Crystal	Case	Method	Remark	Result
zinc blende GaP	silicon–hydrogen defect pair (Si$_{\mathrm{Ga}}$–H$_{\mathrm{i}}$), charge 0, C3v symmetry, local vibrational mode: the highest of 4, mainly a stretch of Si-H	RPBE at r²SCAN's lattice	-	harmonic wavenumber (64-site cell, one k-point) 1779 cm-1
CO$_{2}$ on hydroxylated β-Ga$_{2}$O$_{3}$(010) carrying 5.8 on-top and 5.8 bridging OH groups per square nanometre	0.73 intact molecules per nm²	rev-vdW-DF2//r²SCAN+rVV10	not checked against measurements	adsorption energy (negative if bound) -0.28 eV